{"formula": "S6Ta3Te2W", "sg": "Imm2, No. 44", "xc": "r2SCAN+rVV10", "density [g/cm³]": 7.65}
{"formula": "Hf3PTe3", "sg": "I4132, No. 214", "xc": "r²SCAN", "nearest neighbours (Hf–P) [Å]": 2.57, "nearest neighbours (Hf–Te) [Å]": 2.87}
{"formula": "C12H16CaN12O16Rb2", "sg": "C2/m, No. 12", "xc": "r2SCAN+rVV10", "distance to the next valence band [eV]": 0.00}
{"formula": "CaScRuO6", "sg": "P-31c", "xc": "r²SCAN", "magnetisation [T]": 0.10, "spin polarisation at Fermi level [%]": 100}
{"formula": "AsNSr4Te", "sg": "Cmcm, No. 63", "xc": "r2SCAN+rVV10", "quadrupole coupling size (N) [MHz]": 1.17, "highest NQR line (N) [MHz]": 0.903, "field gradient Vzz (Te) [×10²¹ V/m²]": -7.23, "field gradient's asymmetry (Te)": 0.07}
{"formula": "AlGeLa2", "sg": "P21/m, No. 11", "xc": "r²SCAN", "states at the Fermi level per eV per atom of its element (La 5d)": 0.54, "states at the Fermi level per eV per atom of its element (La 4f)": 0.045, "states at the Fermi level per eV per atom of its element (Al 3p)": 0.12, "states at the Fermi level per eV per atom of its element (Ge 4s)": 0.005, "states at the Fermi level per eV per atom of its element (Ge 4p)": 0.092}
{"formula": "Pd9Bi2Sb", "sg": "P4/mmm", "xc": "r²SCAN", "mean Bader basin volume (Pd) [Å³]": 16.4, "mean Bader basin volume (Bi) [Å³]": 19.0, "mean Bader basin volume (Sb) [Å³]": 17.3}
{"formula": "CaFeOS", "sg": "P63mc, No. 186", "xc": "r²SCAN", "electron mass (in the ab plane) [m_e]": 1.0, "electron mass (along c) [m_e]": 2.4}